* Li3NiOF3 (P4/mmm), compare: mixture: BEEF-vdW against the same mixture energy in BEEF-vdW above the mixture of its competing phases 65 meV per atom